## LuZn2In in Fm-3m
DFT-HSE06 results
bulk modulus B0: 62 GPa

## Ti-Co-Zn compound TiCo3Zn2 in P4/mmm, no. 123
DFT-r2SCAN results
bulk modulus B0: 189 GPa

## ZrSn2S5Se in P3m1, no. 156
PET-OMat-S+D3(BJ) (machine-learned potential) results
bulk modulus B0: 39 GPa

## Cs4SeTe in R-3m
PET-OMat-S (machine-learned potential) results
bulk modulus B0: 11 GPa

## Nb4CuIn in I422
SevenNet-0 (machine-learned potential) results
bulk modulus B0: 169 GPa

## Lu3ScN2O3 in Cm, no. 8
SevenNet-l3i5 (machine-learned potential) results
bulk modulus B0: 118 GPa

## magnesium niobate (MgNb2O6) in P2_1/c, no. 14
DFT-PBEsol results
bulk modulus B0: 113 GPa

## V5Pt in Cmmm
DFT-PBEsol results
bulk modulus B0: 224 GPa

## Ga3AlP2Sb2 in P3m1, no. 156
SevenNet-0 (machine-learned potential) results
bulk modulus B0: 51 GPa

## barium zirconium arsenide (BaZrAs2) in P6_3/mmc, no. 194
DFT-HSE06 results
bulk modulus B0: 68 GPa

## Sr-In-Ag-Pd compound SrIn4AgPd2 in Immm, no. 71
DFT-PBEsol results
bulk modulus B0: 73 GPa

## cadmium mercury zinc selenide (Cd2HgZn2Se5) in R3m, no. 160
DFT-PBEsol results
bulk modulus B0: 55 GPa

## Nb-V-Ga compound NbV2Ga3 in C2/m, no. 12
DFT-PBEsol results
bulk modulus B0: 163 GPa

## Y4N2BrCl5 in Cm
PET-OMAD-S (machine-learned potential) results
bulk modulus B0: 27 GPa

## Ba-Ga-Bi compound BaGaBi in P3m1, no. 156
DFT-r2SCAN results
bulk modulus B0: 35 GPa

## SrCaAuAs in F-43m
DFT-r2SCAN results
bulk modulus B0: 51 GPa